DFT results

Compound	Symmetry	Theory	Atomic volume [Å³ per atom]
Ba2BiScO5	Ima2	r2SCAN	17.1